HSE06@PBE run on orthorhombic ordered Hf0.5Zr0.5O2 (Cmmm) finished: calculated energy band gap = 5.64 eV
r2SCAN run on cubic KTO (Pm-3m), applied [110]–[001] shear of +1.5% finished: calculated energy band gap = 2.55 eV; vs experiment: unstrained KTaO3 (perovskite, Pm-3m): band gap 3.5 eV
B3PW91 run on rhombohedral CdScSbS (R3m) finished: calculated energy band gap = 1.51 eV
HSE06 run on triclinic BiSbSe3 (P-1) finished: calculated energy band gap = 0.97 eV
DD-r2SCANH run on orthorhombic CsRbAgBi (Ama2) finished: calculated energy band gap = 1.55 eV
SCAN+rVV10 run on trigonal zirconium molybdate (P-3m1), at 6 GPa finished: calculated energy band gap = 3.33 eV
r2SCAN+D3(BJ)-ATM run on orthorhombic Pt5Ag3 (Amm2) finished: calculated energy band gap = 0.00 eV
PBEsol run on cubic SrSiS3 (Pm-3m) finished: calculated energy band gap = 0.00 eV
B3LYP run on orthorhombic strontium trisulfide (Aea2) finished: calculated energy band gap = 2.61 eV
B3LYP run on cubic Cs2InBiBr6 (Fm-3m) finished: calculated energy band gap = 1.81 eV
HISS run on MgPd5Ag2 (I4/mmm) finished: calculated energy band gap = 0.00 eV
PBEsol run on orthorhombic Nb5In3 (Cmmm) finished: calculated energy band gap = 0.00 eV
HSE06 run on MnRh5Cu2 (I4/mmm), +1.6% biaxial strain in the (100) plane finished: calculated energy band gap = 0.00 eV
HSEsol run on orthorhombic Ta2W6NbCo (Amm2) finished: calculated energy band gap = 0.00 eV
AM05 run on monoclinic CaOF (C2/m) finished: calculated energy band gap = 3.57 eV
HSE06 run on monoclinic Ca2LaYGa4Si4 (C2/m) finished: calculated energy band gap = 0.00 eV
r2SCAN+rVV10 run on tetragonal HgInGa4Se8 (P-42m), +1% isotropic strain within the (001) plane finished: calculated energy band gap = 0.00 eV
MS-PBEl run on orthorhombic La2Ag3Al (Fmmm) finished: calculated energy band gap = 0.00 eV
r2SCAN+D3(BJ) run on monoclinic benzene (C6H6) (P21/c) finished: calculated energy band gap = 4.53 eV
PBEsol+DMFT run on tetragonal Cs2FeBrF6 (I4/mmm), ε_[110] = -2.4%, uniaxial finished: calculated energy band gap = 3.94 eV
HSE06 run on rhombohedral ordered GaAs0.8Sb0.2 (R-3m), cell parameters taken from In5As4Sb finished: calculated energy band gap = 0.00 eV
HSE06 run on BaAl2In2O7 (P63/m), at 4.5 GPa finished: calculated energy band gap = 4.92 eV
DSH run on rhombohedral SbAlF6 (R-3) finished: calculated energy band gap = 8.15 eV
PBEsol run on orthorhombic SnPb2TeO4Br2 (Amm2), +1.2% isotropic strain within the (100) plane finished: calculated energy band gap = 1.21 eV